SG4 gives tetragonal WCu in P4/mmm, no. 123 an ab-plane ρ × λ of 5.177 10⁻¹⁶ Ω m² and a ρ × λ parallel to the c axis of 9.511 10⁻¹⁶ Ω m².
DFT-PBEsol predicts that rhombohedral Hf2ZnGa3 in R-3m, no. 166 has an ab-plane ρ × λ of 20.91 10⁻¹⁶ Ω m², a ρ × λ parallel to the c axis of 24.05 10⁻¹⁶ Ω m², a Poisson's ratio (Voigt–Reuss–Hill average) of 0.223, a longitudinal wave velocity of the polycrystalline aggregate of 4.783 km s⁻¹, a polycrystalline transverse sound velocity of 2.857 km s⁻¹ and a Debye temperature from elastic constants of 372.4 K.
DFT (r2SCAN) predicts that MoPtNi2 in I4/mmm has an ab-plane ρ × λ of 6.507 10⁻¹⁶ Ω m², a ρ × λ parallel to the c axis of 25.50 10⁻¹⁶ Ω m² and a total energy with respect to the I-4m2 structure of 58.74 meV per atom.
DFT (r2SCAN) gives tetragonal IrNi in P4/mmm, no. 123 an ab-plane ρ × λ of 4.841 10⁻¹⁶ Ω m² and a ρ × λ parallel to the c axis of 5.252 10⁻¹⁶ Ω m².